Compound  Space group  Case  Functional  Remark  Surface energy γ [J/m²]
TiCo4Ge6  I-42m, no. 121  (001)-oriented surface, 12.7 Å thick film  r2SCAN+rVV10  doubtful: it includes the strain energy of another functional's geometry  1.67
RhCo2Al3  P4/mmm, no. 123  (110)-oriented surface, 4.1 Å thick film  r2SCAN  doubtful  2.23